formula	space group	method	ε(0)
monoclinic Ga4SnO8	C2/m, no. 12	r2SCANh	9.4